r²SCAN+rVV10 gives Hf2Ni2SnGe (P-4m2) a mass density of 10.58 g/cm^3, an energy relative to the most stable decomposition products of 28 meV atom⁻¹ and a crystal binding energy relative to isolated atoms of 5.85 eV/atom.
r²SCAN+rVV10 gives sodium palladium antimonide (Na2Pd2Sb) (Cmce, #64) a mass density of 5.67 g/cm^3, an energy relative to the most stable decomposition products of 119 meV atom⁻¹, a crystal binding energy relative to isolated atoms of 3.15 eV/atom and a DOS at the Fermi level of 0.37 per eV per atom.
DFT (PBEsol) predicts that Ti9W9Re8Tc6 (Fm-3m) has a mass density of 14.46 g/cm^3, an energy relative to the most stable decomposition products of 60 meV atom⁻¹ and a DOS at the Fermi level of 0.44 per eV per atom.
r2SCAN meta-GGA predicts that Ca2CrTc2O12 (Pbcn) has a mass density of 2.52 g/cm^3, an energy relative to the most stable decomposition products of 37 meV atom⁻¹ and a crystal binding energy relative to isolated atoms of 5.30 eV/atom.
r2SCAN meta-GGA predicts that manganese germanide (MnGe2) (I4/mcm, #140) has a mass density of 7.30 g/cm^3, an energy relative to the most stable decomposition products of 172 meV atom⁻¹, a crystal binding energy relative to isolated atoms of 3.59 eV/atom and a DOS at the Fermi level of 0.46 per eV per atom.
r2SCAN meta-GGA predicts that SnSc4CsO2Te2 (Amm2, #38) has a mass density of 4.68 g/cm^3, an energy relative to the most stable decomposition products of 123 meV atom⁻¹, a crystal binding energy relative to isolated atoms of 4.97 eV/atom and a DOS at the Fermi level of 0.29 per eV per atom.
r²SCAN+rVV10 gives the Pd-Be compound Pd4Be19 (P-43m, #215) (spin-unpolarized) a mass density of 4.65 g/cm^3, a crystal binding energy relative to isolated atoms of 4.22 eV/atom and a DOS at the Fermi level of 0.146 per eV per atom.
r2SCAN meta-GGA gives rubidium sodium holmium oxide (RbNaHo2O4) (P-6m2, #187) a mass density of 6.84 g/cm^3.
r2SCAN meta-GGA gives the V-Mn-Co compound V4Mn3Co (R-3m, #166) a mass density of 7.30 g/cm^3, a crystal binding energy relative to isolated atoms of 4.28 eV/atom and a DOS at the Fermi level of 0.415 per eV per atom.
r²SCAN+D4 gives lutetium carbide (Lu2C) (P-3m1, #164) a mass density of 9.72 g/cm^3, an energy relative to the most stable decomposition products of 40 meV atom⁻¹ and a DOS at the Fermi level of 0.54 per eV per atom.
r2SCAN meta-GGA predicts that strontium ruthenium aluminum boride (SrRu2Al2B) (P4/mmm, #123) has a mass density of 5.76 g/cm^3, an energy relative to the most stable decomposition products of 58 meV atom⁻¹, a crystal binding energy relative to isolated atoms of 5.15 eV/atom and a DOS at the Fermi level of 0.37 per eV per atom.
r²SCAN+U predicts that rubidium nickel oxide (RbNiO2) (C2/m, #12) has a mass density of 3.77 g/cm^3 and an energy relative to the most stable decomposition products of 2 meV atom⁻¹.